Q: What does MACE-MPA-0+D3(BJ) (machine-learned potential) give for In2SnTeO8 (space group Cmmm, no. 65) (under 6 GPa pressure)?
A: The average volume per atom is 12.2 Å^3/atom.

Task: estimate the PBEsol result for Ba3La3YO9 (space group R3, no. 146).
Answer: formation enthalpy -3.12 eV atom⁻¹

Task: estimate the r2SCAN result for Al5SbAs4 (space group Immm) (remark: without LO-TO splitting).
Answer: highest Γ-point phonon frequency 318 cm^-1

Q: What does HSE06 give for Ba4Hf3O10 (space group I4/mmm, no. 139) (+0.75% shear deformation between [100] and [001])?
A: The lowest zone-centre optic mode frequency (negative when imaginary) is 52.26 cm^-1.

Q: What does HSE06+D3 give for Li2TeBr6 (space group P-31m)?
A: The average volume per atom is 28.5 Å^3/atom.

Task: estimate the HSE12 result for YTiWIr2 (space group I-4m2, no. 119).
Answer: calculated E_gap 0.00 eV

Q: What does r2SCAN give for In3P2Sb (space group I-4m2, no. 119) (under 3 GPa pressure)?
A: The lattice parameter a is 4.266 Å, the length of lattice vector c is 18.05 Å, the ρ is 5.342 g/cm³, the average nearest-neighbor distance is 2.581 Å, the minimum first-shell coordination distance d_min of In is 2.548 Å and the longest In–neighbour distance in the first coordination sphere is 2.738 Å.

Task: estimate the r2SCAN result for Mn2SnS4 (space group Cmmm, no. 65).
Answer: calculated direct band gap 1.046 eV

Task: estimate the r2SCAN-L result for PtPd2Cu (space group P4/mmm, no. 123).
Answer: calculated E_gap 0.00 eV

Task: estimate the SevenNet-0 (machine-learned potential) result for Mg2VTaN4 (space group P2/m, no. 10).
Answer: bulk modulus K 196 GPa

Q: What does r2SCAN give for Sr4SbPBr2 (space group I-4m2, no. 119)?
A: The average electron effective mass is 0.40 mₑ.

Q: What does r2SCAN give for TaNb3CN (space group Cm) (on the lattice of TaMo3CN)?
A: The average nearest-neighbor distance is 2.118 Å and the average distance from the Nb site to its 3 nearest neighbors is 2.131 Å.

Q: What does PBEsol give for Li2SrPbSb2 (space group P-3m1, no. 164) (remark: doubtful: two programs disagree under PBEsol)?
A: The average electron effective mass is 0.16 mₑ.

Task: estimate the HSE06 result for Rb3Sc3TeSe5 (space group Cm, no. 8) (remark: doubtful: it includes the strain energy of another functional's geometry).
Answer: E_mix (ref. RbScTe2 and RbScSe2, both R-3m) 10.21 meV per atom

Task: estimate the PBEsol result for Y2LuAlO (space group P4/mmm, no. 123) (under 10 GPa pressure).
Answer: average volume per atom 18.2 Å^3/atom

Q: What does r2SCAN+D3(BJ) give for TiTeSe4 (space group C2/m, no. 12) (remark: without LO-TO splitting)?
A: The highest Γ-point phonon frequency is 267 cm^-1.